First-principles data

PBEsol gives WC-type NbN (-1% biaxial strain in the (11-20) plane) a strain perpendicular to the (11-20) plane of 0.610 %.

PBEsol predicts that alpha-GeTe (+3% biaxial strain in the (11-20) plane) has a strain perpendicular to the (11-20) plane of -1.251 %.